[HSE12s] CaPdSi [P21/c]: electronic density of states near the Fermi level (within about 0.4 eV) = 0.318 states/eV per atom
[DFT (PBEsol)] CuTiO3 [P-1]: theoretical minimum direct band gap = 0.645 eV
[DFT (PBEsol)] CoPd2Zn [P4mm], +1.5% biaxial strain in (001), no Poisson relaxation: electronic density of states near the Fermi level (within about 0.2 eV) = 0.812 states/eV per atom, mean magnitude of the group velocity on the Fermi surface = 3.007 10⁵ m/s, spin polarisation of the electronic states near the Fermi level = -52.81 %, highest spin magnetic moment among all atomic sites = 1.636 μB, E_MAE (easy axis > 0) = 0.107 meV atom⁻¹, Ku = 1.266 MJ/m³
[TM] Ag2AuSb4 [C2/m], ε_biax = -0.5% in the (001) plane: electronic density of states near the Fermi level (within about 0.2 eV) = 0.525 states/eV per atom
[HSE06 hybrid DFT] CaF5Ti [C2/m], using the CaCrF5 cell parameters: theoretical band-gap energy = 3.28 eV
[r²SCAN+rVV10] SnTaTi2 [P42/mmc]: average volume per atom = 17.9 Å3/atom
[r2SCAN meta-GGA] NbPt [Pm-3m]: average volume per atom = 16.9 Å3/atom
[r²SCAN+rVV10] FeCl3, sheet (remark: not the ground state): ionization energy = 7.79 eV
[DFT (PBEsol)] BiNbO6Pb2 [Amm2]: frequency of the lowest Γ-point optical mode (negative values denote imaginary frequencies) = 44.64 cm⁻¹, ⟨ε∞⟩ = 6.162, long-wavelength refractive index n∞ averaged over polarisation directions = 2.482
[DFT-LDA] AlOs4 [I4/m]: electronic density of states near the Fermi level (within about 0.2 eV) = 0.924 states/eV per atom
[r²SCAN+rVV10] NiSb4Te7 [P-3m1], at 6 GPa: average volume per atom = 26.6 Å3/atom
[SevenNet-0+D3(BJ) (machine-learned potential)] Cl3GeH4N [R3]: ΔEf = -0.83 eV/atom
[r²SCAN+D3(BJ)] As4Te5 [P21/m], under an applied pressure of 1 GPa: average volume per atom = 31.1 Å3/atom
[SevenNet-0 (machine-learned potential)] Mo2CrN [P63/mmc]: bulk modulus B = 269 GPa
[SOGGA] Zr4CrN5 [R-3m]: magnetization M = 0.22 μB/atom
[SOGGA11] Co3Pt2 [P-3m1]: average volume per atom = 13.3 Å3/atom